Computed values

Formula & Space group & Case & Method & Remark & Result \\
\hline
MgSe₃Zn₂ & #9 & Zn_Se, site 4a at 0.37 0.24 0.63, in the growth that favours it most & r²SCAN with HSE06 band edges & further charges may be stable & formation energy E_f of the defect with charge +2 for a Fermi level at the top of the valence band -0.16 eV; formation energy E_f of the defect with charge +1 for a Fermi level at the top of the valence band 1.31 eV; formation energy E_f of the defect with charge 0 for a Fermi level at the top of the valence band 2.93 eV; formation energy E_f of the defect with charge -1 for a Fermi level at the top of the valence band 5.35 eV; formation energy E_f of the defect with charge -2 for a Fermi level at the top of the valence band 8.30 eV \\
orthorhombic yttrium(III) fluoride & #62 & Yᵢ, in the growth that favours it most & r²SCAN with HSE06 band edges & - & formation energy E_f of the defect with charge +3 for a Fermi level at the top of the valence band -16.36 eV; formation energy E_f of the defect with charge +2 for a Fermi level at the top of the valence band -9.59 eV; formation energy E_f of the defect with charge +1 for a Fermi level at the top of the valence band -1.97 eV; formation energy E_f of the defect with charge 0 for a Fermi level at the top of the valence band 6.27 eV; formation energy E_f of the defect with charge -1 for a Fermi level at the top of the valence band 15.43 eV; formation energy E_f of the defect with charge -2 for a Fermi level at the top of the valence band 24.88 eV \\
O₆SnSrTe & #149 & N_O, in the growth that favours it most & r²SCAN with HSE06 band edges & - & formation energy E_f of the defect with charge +1 for a Fermi level at the top of the valence band 2.98 eV; formation energy E_f of the defect with charge 0 for a Fermi level at the top of the valence band 4.20 eV; formation energy E_f of the defect with charge -1 for a Fermi level at the top of the valence band 7.23 eV \\
Ca₅P₈ & #12 & V_P, site 4i at 0.45 0 0.34, in the growth that favours it most & r²SCAN with HSE06 band edges & - & formation energy E_f of the defect with charge +3 for a Fermi level at the top of the valence band 0.60 eV; formation energy E_f of the defect with charge +2 for a Fermi level at the top of the valence band 0.10 eV; formation energy E_f of the defect with charge +1 for a Fermi level at the top of the valence band 0.07 eV; formation energy E_f of the defect with charge 0 for a Fermi level at the top of the valence band 1.92 eV; formation energy E_f of the defect with charge -1 for a Fermi level at the top of the valence band 4.00 eV \\
CuPt₂S₄ & #10 & F_S, site 2m at 0.25 0 0.76, in the growth that favours it most & r²SCAN with HSE06 band edges & - & formation energy E_f of the defect with charge +1 for a Fermi level at the top of the valence band 0.57 eV; formation energy E_f of the defect with charge 0 for a Fermi level at the top of the valence band 1.47 eV \\
CaGeMg & #62 & V_Ca, in the growth that favours it most & r²SCAN with HSE06 band edges & - & formation energy E_f of the defect with charge 0 for a Fermi level at the top of the valence band 1.14 eV; formation energy E_f of the defect with charge -1 for a Fermi level at the top of the valence band 1.14 eV; formation energy E_f of the defect with charge -2 for a Fermi level at the top of the valence band 1.17 eV \\
Cd5SeS4 & R3m & Se vacancy, in the growth that favours it most & r²SCAN+rVV10 with HSE06 band edges & further charges may be stable & formation energy E_f of the defect with charge +2 for a Fermi level at the top of the valence band -0.39 eV; formation energy E_f of the defect with charge +1 for a Fermi level at the top of the valence band 0.69 eV; formation energy E_f of the defect with charge 0 for a Fermi level at the top of the valence band 0.84 eV \\
ordered Ga₀.₅Al₀.₅P & #160 & Al_Ga, in the growth that favours it most & r²SCAN with HSE06 band edges & - & formation energy E_f of the defect with charge 0 for a Fermi level at the top of the valence band 0.00 eV \\
Cu₄S₁₆Zr₇ & #160 & Zr_Cu, site 3a at 0 0 0.29, in the growth that favours it most & r²SCAN with HSE06 band edges & further charges may be stable; Its formation energy is below zero at every Fermi level, so either the crystal takes up this defect in bulk, or a competing phase that would limit it isn't listed & formation energy E_f of the defect with charge +3 for a Fermi level at the top of the valence band -3.44 eV; formation energy E_f of the defect with charge +2 for a Fermi level at the top of the valence band -2.42 eV; formation energy E_f of the defect with charge +1 for a Fermi level at the top of the valence band -1.36 eV; formation energy E_f of the defect with charge 0 for a Fermi level at the top of the valence band -0.28 eV \\
As₄Sr₃ & #43 & Si_As, site 16b at 0.09 0.5 0.0, in the growth that favours it most & r²SCAN+rVV10 with HSE06 band edges & - & formation energy E_f of the defect with charge +1 for a Fermi level at the top of the valence band 1.39 eV; formation energy E_f of the defect with charge 0 for a Fermi level at the top of the valence band 1.60 eV; formation energy E_f of the defect with charge -1 for a Fermi level at the top of the valence band 2.22 eV \\
ordered Mg₀.₂₅Cd₀.₇₅S & #215 & Mg_Cd, in the growth that favours it most & r²SCAN+rVV10 with HSE06 band edges & - & formation energy E_f of the defect with charge +2 for a Fermi level at the top of the valence band 0.67 eV; formation energy E_f of the defect with charge 0 for a Fermi level at the top of the valence band 0.07 eV \\
α-SrCN2 & Pnma & O on N's site, site 4c at 0.42 0.25 0.32, in the growth that favours it most & r²SCAN with HSE06 band edges & - & formation energy E_f of the defect with charge +1 for a Fermi level at the top of the valence band -0.69 eV; formation energy E_f of the defect with charge 0 for a Fermi level at the top of the valence band 2.40 eV; formation energy E_f of the defect with charge -1 for a Fermi level at the top of the valence band 5.70 eV \\